DFT results

Q: What does DFT-r2SCAN give for Ca4Zn in I4/mmm (remark: metallic, and in good metals electrons carry most of the heat)?
A: The bulk over shear modulus is 1.56, the longitudinal sound speed is 4.38 km/s, the transverse sound speed is 2.58 km/s, the mean sound speed is 2.85 km/s, the Debye temperature is 259 K and the minimum lattice thermal conductivity is 0.49 W/(m K).

Q: What does r2SCAN+rVV10 give for C3H4AgN3 in Pna21, #33?
A: The bulk over shear modulus is 3.21, the longitudinal sound speed is 3.89 km/s, the transverse sound speed is 1.83 km/s, the mean sound speed is 2.06 km/s, the Debye temperature is 287 K and the minimum lattice thermal conductivity is 0.92 W/(m K).